Calculated properties

At the HSE06+D3 level, Al2S2Se [C2/m, #12] shows an electron effective mass of 0.62 electron masses.

At the TPSS level, In2S3 [Cm, #8] shows an electron effective mass of 0.43 electron masses.

At the MS-PBEl level, a sheet of AlAsSiS [P3m1, #156] (1L) shows an electron effective mass of 0.73 electron masses.

According to HISS, Bi2Sb4S3Te6 [Cm] has an electron effective mass of 0.24 electron masses.

At the r²SCAN level, Pb2Ta2O7 [C2/m] shows an electron effective mass of 1.05 electron masses.

According to GGA-PBEsol, CaSnP2O8 [C2/m] has an electron effective mass of 0.66 electron masses.

At the GGA-PBEsol level, Ra2Mg2SbPH2 [Pm, #6] shows an electron effective mass of 0.31 electron masses.

According to HSE, Zr4Pd4In2BiSb [I-4, #82] (remark: doubtful) has an electron effective mass of 0.44 electron masses.

According to r²SCAN+D3(BJ), a sheet of ZrSnS4 [C2/c] (2 layers) has an electron effective mass of 0.50 electron masses.

According to PBEsol+D3, Al2Se2S3 [C2/m, #12] has an electron effective mass of 0.27 electron masses.

At the r²SCAN level, Y4Cu4O4Se3S [I4mm, #107] shows an electron effective mass of 0.30 electron masses.

At the GGA-PBEsol level, Sr2SeH2 [C2/m, #12] (remark: doubtful: it relaxed to a cell whose proportions differ from the given one's by over 8%) shows an electron effective mass of 0.40 electron masses.

At the GGA-PBEsol level, Mg2Sn2GeO8 [C2] shows an electron effective mass of 0.30 electron masses.

According to r²SCAN+D3(BJ)-ATM, a sheet of ZrS2 [R-3m, #166] (2 monolayers) has an electron effective mass of 0.51 electron masses.

At the r²SCAN level, BaScAuS3 [Cmcm, #63] shows an electron effective mass of 1.05 electron masses.

At the r²SCAN+D3(BJ) level, a sheet of MgSnSi2O6 [R3] (2 layers) shows an electron effective mass of 1.17 electron masses.

At the mBEEF level, Na2CdGeO4 [I-4] shows an electron effective mass of 0.39 electron masses.

At the r²SCAN level, Zn2Si2PSb3 [C2, #5] (remark: doubtful) shows an electron effective mass of 0.19 electron masses.

According to mBEEF, CdPbO3 [R-3, #148] has an electron effective mass of 0.12 electron masses.

At the r²SCAN level, InGaAl8As8Sb2 [C2] shows an electron effective mass of 0.20 electron masses.

According to GGA-PBEsol, KNaPdS2 [Cmc2_1, #36] has an electron effective mass of 0.70 electron masses.

According to PBEsol+D3, Li2H6SO3 [Amm2, #38] has an electron effective mass of 0.43 electron masses.

According to SCAN, GaAlSe3 [Cmc2_1, #36] has an electron effective mass of 0.19 electron masses.

According to r²SCAN, ZrMoO4 [I41/amd] has an electron effective mass of 0.96 electron masses.

According to r²SCAN+rVV10, a sheet of SnGeBi4Te8 [P2/m, #10] (2 monolayers) has an electron effective mass of 0.10 electron masses.

At the r²SCAN+rVV10 level, a sheet of Tl2O [R-3m, #166] (1L) shows an electron effective mass of 0.15 electron masses.

According to HLE16, Rb2SrZn2Se3S [Cm, #8] has an electron effective mass of 0.43 electron masses.

According to HSE06+D3, a sheet of AsSeCl [C2/m, #12] (2 monolayers) has an electron effective mass of 0.46 electron masses.

At the rVV10 level, a sheet of ZrPt4S5Se5 [Cm] (2 layers) shows an electron effective mass of 0.59 electron masses.

At the r²SCAN level, ScGa3Al2P6 [C222, #21] shows an electron effective mass of 0.45 electron masses.

At the rVV10 level, CdSnSCl2 [Cmcm] shows an electron effective mass of 0.44 electron masses.

At the GGA-PBEsol level, SrCaMgP2 [Cmc2_1, #36] shows an electron effective mass of 0.33 electron masses.